[r2SCAN meta-GGA] Y7Pd2Se2 (Imm2), (010) surface, 7.6 Å film: ⟨d_NN⟩ = 2.800 Å, film thickness t from the outermost nuclear positions = 6.154 Å, shortest interatomic distance = 2.695 Å
[r2SCAN+D3(BJ)] ZrTiSe₂Te₂ (P2/m), ultrathin sheet, 1 layer: ⟨d_NN⟩ = 2.666 Å, z_max − z_min of the atomic positions = 3.586 Å, a-axis lattice constant = 3.760 Å, b-axis lattice constant = 6.547 Å